Simulation summary

Formula & Space group & System & Theory & Heat of solution of Ga [eV] & Heat of solution of Ga at saturation [eV] & Change of volume by one atom of Ga [Å³] & Excess of the heat at saturation over that from the element [eV] \\
\hline
YCoSi2 & P63/mmc & dilute Ga solute & r2SCAN & -0.24 & 0.32 & 3.2 & 0.56 \\